Task: estimate the r2SCAN+rVV10 result for the ilmenite phase of LaAlO3 (R-3, cell relaxed at zero pressure) (remark: not checked against measurements; the ilmenite-type cell is probably only metastable; the ilmenite-type cell's phonons weren't tested).
Answer: average length of the bonds to lanthanum 2.376 Å, effective number of nearest neighbors around La 5, average length of the bonds to aluminum 1.945 Å and effective number of nearest neighbors around Al 6

Task: estimate the r2SCAN ΔSCF on r2SCAN+rVV10 geometries result for a Si atom (bonded to H and 3 C) of intact adsorbed SiHMe3 on bare Si(100), with buckled dimers (p(2×2)) (coverage 0.85 per nm²) (remark: not checked against measurements; less sure, as electrons probably drifted into a level that the hole pulls down).
Answer: core-level Si 2p3/2 binding-energy shift (relative to Si bonded to H and 3 C in gaseous SiHMe3) 0.02 eV and final-state (screening) part of the Si 2p3/2 shift (relative to Si bonded to H and 3 C in gaseous SiHMe3) -2.12 eV

Task: estimate the r²SCAN result for a zinc interstitial (Zn(i)) in ferroelectric orthorhombic ZrO2.
Answer: Bader charge on Zn for defect charge state q = +2 1.22 e and Bader charge on Zn for defect charge state q = 0 0.49 e

Task: estimate the r²SCAN result for an In atom (bonded to 4 O and 1 H; to 4 O without the defect; 1.97 Å from the defect) at an O vacancy holding two H (charge 0; as two H on metals; the missing O was bonded to 2 In and 2 Ga; nearest metals Ga at 1.8 Å, In at 2.1 Å, Ga at 2.4 Å, In at 2.5 Å and In at 3.6 Å) in InGaZnO4 quenched into the amorphous state at 270 K ps⁻¹ (remark: such values missed their lab check, which had only other elements; a learned potential made the glass).
Answer: indium-115 quadrupolar coupling C_Q -82 MHz and asymmetry parameter η of the electric field gradient tensor 0.64

Task: estimate the r²SCAN result for an In atom (neighbours O at 2.12, 2.13, 2.16, 2.18 and 2.34 Å; H at 1.98 Å; nearest metal In at 3.16 Å; 1.98 Å from the defect) at interstitial H (charge -1; as H on metal; nearest metals In at 2.0 Å, In at 2.0 Å, In at 2.7 Å, In at 3.1 Å and In at 3.2 Å) in amorphous ternary oxide containing indium and zinc in a mole ratio of 5 to 1 (remark: such values missed their lab check, which had only other elements; a learned potential made the glass; usually not the lowest form at this charge; includes a lasting rearrangement of the glass; the sign means little, as η is near 1).
Answer: indium-115 quadrupolar coupling C_Q -148 MHz and asymmetry parameter η of the electric field gradient tensor 0.98

Task: estimate the HSE06 result for H on O's site in B-Nb2O5 (space group C2/c) (on the 8f site with 2 Nb neighbours at a mean 1.94 Å) (remark: this method missed its lab check on levels).
Answer: emission FWHM at 300 K for hole capture in charge state 0 0.70 eV

Task: estimate the ωB97M-V//ωB97X-D3(BJ) result for gaseous W(PF3)3 (name: tris(trifluorophosphine)tungsten).
Answer: energy change of the cation on relaxation from the neutral geometry -0.68 eV and anion energy change on optimisation from the neutral molecule's geometry -0.16 eV

Task: estimate the harmonic transition-state theory on r2SCAN+rVV10//rev-vdW-DF2 result for the reaction CH2CH* → C2H2* + H* on Ir(211) (remark: the same calculation in rev-vdW-DF2 missed its lab check on barriers).
Answer: log10 of the forward rate constant in s⁻¹ at 200 °C 8.5, log10 of the forward rate constant in s⁻¹ at 300 °C 9.3, log10 of the forward rate constant in s⁻¹ at 400 °C 9.8 and log10 of the backward rate constant in site⁻¹ s⁻¹ at 300 °C and unit coverages 3.5

Q: What does B3LYP-D4/C-PCM give for the breaking of the Si-N bond in a cluster model of SiCN, Si(CH2SiH3)(OH)2-NHSiH3, on reaction with H3PO4 in the aqueous phase (3 extra explicit H2O, [etchant] = 1 M, associative pathway) (remark: this method missed its lab check; ωB97M-V's Si-N barriers are far below those from measured etch rates)?
A: The ΔG(lower → upper point) at T = 25 °C using the barrier-determining pair from ωB97M-V is 37.1 kJ/mol.

Task: estimate the HSE06 on r2SCAN geometries result for 3C-SiC (F-43m) with B on 6.25% of the C sites (3.0×10²¹ cm⁻³) (periodic array of neutral dopants, at the undoped r2SCAN lattice, no spin-orbit coupling) (remark: not checked against measurements).
Answer: shift with doping of the lowest-lying state of the split conduction band minimum (CBM) 0.122 eV, CB-edge spectral weight in the lowest split level 67 %, doping-induced shift of the second-lowest level of the split conduction band edge 0.193 eV and spectral weight of the second-lowest level of the split conduction band edge 32 %

Task: estimate the rev-vdW-DF2 result for the decomposition step of surface-bound cyclic C(CH2)CCHCHCH to cyclic C(CH)CCHCHCH plus adsorbed H on Al/Sc-terminated Al3Sc(111).
Answer: TS C···H distance (bond cleavage) 1.67 Å, rigid-slab imaginary frequency at the first-order saddle point, given as a positive number 855 1/cm, transition-state net Bader charge of the adsorbate -2.75 e and ΔZPE‡ (forward) -0.17 eV

Task: estimate the r²SCAN result for Be/O co-substituted wurtzite GaN (2.08% of cation sites Be, 2.08% of anion sites O) (fully relaxed Ga47BeN47O supercell, one special quasi-random structure) (remark: not checked against measurements).
Answer: longitudinal sound velocity v33^D 8.16 km s⁻¹

Task: estimate the PBE0-D3(BJ) result for the gas-phase reaction NiCl2(cod) → NiCl(cod) + Cl (cod: 1,5-cyclooctadiene) (remark: a ground state's spin is unsure).
Answer: DH_298 (bond dissociation enthalpy) 259.7 kJ/mol and entropy of reaction, ΔS_rxn (T = 298 K, P = 1 bar) 134 J/(mol K)

Task: estimate the transition-state theory on PBE0-D3(BJ) with Lindemann falloff result for the gas-phase reaction Al(iPr-amd)(CH3)2 → Al(CH3CH(CH3)NC(CH2)NCH(CH3)CH3)(CH3) + CH4 (iPr-amd: N,N'-diisopropylacetamidinate) (remark: the same calculation in ωB97M-V missed its lab check on main-group rates).
Answer: common logarithm of the gas-phase rate coefficient in s⁻¹ at 300 °C, N2 pressure 100 Pa -10.8

Task: estimate the CCSD(T)//ωB97X-D3(BJ) result for the gas-phase reaction Al(CH3)3 + HOSiH2OSiH2OH → Al(OSiH2OSiH2OH)(CH3)2 + CH4 (second reactant: a molecular model of a pair of neighbouring silanols; surface modeled: silica) (remark: not checked against measurements; a proton relay through the neighboring OH wasn't searched, and can be far lower).
Answer: enthalpy barrier at 298 K with respect to the free reactants on the singlet potential energy surface -26.1 kJ/mol

Q: What does ωB97M-V//ωB97X-D3(BJ) give for the gas-phase dissociative ionization e⁻ + Mo(CO)(PMe3) → Mo(CO) + PMe3⁺ + 2 e⁻ (remark: not checked against measurements)?
A: The thermodynamic threshold (T = 0 K) is 9.30 eV.

Task: estimate the rev-vdW-DF2 result for distorted cubic TaN(100), bare, with adsorbed HCl (coverage 0.65 per nm², reacted: split into Cl (on Ta) and H (on Ta), 1 Cl-H bond opened) (remark: the thin slab distorts; the surface is metastable, as it has a lower form).
Answer: min. d(Cl–Ta), adsorbate Cl to surface Ta 2.40 Å

Task: estimate the r²SCAN result for a suspended 1.27 nm diameter [111]-oriented nanowire of Cu (space group Fm-3m, cubic) (69 atoms/cell).
Answer: fraction of bulk bonds broken in the ideal cut (bond cutoff 3.03 Å) 20 % and undercoordinated atom fraction (as cut, before relaxation) 61 %

Q: What does r2SCAN+rVV10 give for perovskite SrHfO3 with 1 Y for Hf and 1 interstitial H in 8 formula units (lowest arrangement found, stress-free, space group P1) (remark: not checked against measurements)?
A: The average length of the bonds to strontium is 2.668 Å, the minimum bond length around Sr is 2.416 Å, the effective number of nearest neighbors around Sr is 7.8, the largest Sr displacement magnitude u_max from ideal positions is 0.41 Å, the average length of the bonds to hafnium is 2.083 Å and the minimum bond length around Hf is 1.973 Å.

Q: What does r²SCAN give for an O atom (of a hydroxyl; neighbours In at 2.14 Å (which has 5 O), In at 2.20 Å (6 O), Zn at 2.47 Å (5 O); H at 0.994 Å; 0.99 Å from the defect) at interstitial H (charge +1; as a hydroxyl; nearest metals In at 2.5 Å, In at 2.7 Å, In at 2.7 Å, Zn at 2.8 Å and Zn at 3.0 Å) in amorphous In-Ga-Zn oxide (In:Ga:Zn = 5:1:6) (remark: such values missed their lab check; a learned potential made the glass)?
A: The ¹⁷O quadrupolar coupling constant C_Q is -4.45 MHz and the asymmetry parameter η of the electric field gradient tensor is 0.76.

Task: estimate the r²SCAN result for heavily doped Ge (Fd-3m) with In substituting for 0.463% of the host atoms (2.0×10²⁰ cm⁻³) (periodic charge-neutral doping, pristine r2SCAN lattice constants, SOC not included, using the L-valley conduction band edge) (remark: the same calculation in HSE06 missed its lab check; the band edge that is followed isn't the host's outermost in this method).
Answer: calculated host band gap change from the same number of free holes alone (jellium countercharge, no dopant atoms) 0.002 eV

Task: estimate the r²SCAN result for a fluorine–fluorine defect pair (F(O)–F(i)) in bixbyite In2O3 (lowest-energy configuration for each charge state) (remark: not checked against measurements).
Answer: P_min (q = 0), lowest principal value of the elastic dipole tensor Pij (P > 0 for expansion) 3.7 eV, second-largest principal component of the elastic dipole tensor for charge state 0 (positive if the defect expands the lattice) 8.9 eV and elastic dipole tensor, max. principal value (q = 0, > 0 for expansion) 10.0 eV

Q: What does ωB97X-D3(BJ) give for the reactant complex of the gas-phase reaction Al(CH3CH(CH3)O)(CH3)2 + Si(OH)(OSiH3)3 → Al(CH3)2(OH) + Si(OSiH3)3(OCH(CH3)2) (singlet; second reactant: a molecular model of a lone silanol; surface modeled: silica)?
A: The r_Al–O (bond cleaved in the reaction) is 1.76 Å, the bond order (Mayer) of the Al–O bond broken on going from reactants to products is 0.84, the r_Si–O (bond cleaved in the reaction) is 1.69 Å, the bond order (Mayer) of the Si–O bond broken on going from reactants to products is 1.01, the Al–O separation for the bond created by the reaction is 1.96 Å and the Al-O Mayer bond order (bond formed by the reaction) is 0.48.

Task: estimate the PBE0-D3(BJ)//ωB97X-D3(BJ) result for the product complex of the gas-phase reaction Hf(CH3CH2NCH3)4 + SiH3OH → Hf(CH3CH2NCH3)3(OSiH3) + CH3CH2NHCH3 (singlet; second reactant: a molecular model of a lone silanol, in its smallest model; surface modeled: silica) (remark: not checked against measurements).
Answer: H(298 K) − ΣH(free reactants, 298 K) -150.2 kJ/mol